First-principles data

* graphite (C) [P63/mmc], -1.5% uniaxial strain along [11-20]: DFT-LDA E$_{strained}$ − E$_{unstrained}$ 6.401 meV per atom, uniaxial tensile stress (negative in compression) -16.05 GPa
* Mo3 Nb1 [P4/mmm]: DFT-LDA average DOS within approximately ±0.2 eV of the Fermi level 0.515 states/eV per atom, mean carrier speed at the Fermi energy 7.289 10⁵ m/s
* Hf1 N4 Nb3 [P$\bar{6}$m2]: r²SCAN formation energy from the elements -1.4 eV per atom
* C2 Si1 Zr1 [R3m]: MACE-MPA-0 (machine-learned potential) (remark: without LO-TO splitting) highest optical phonon frequency at Γ 657 cm^-1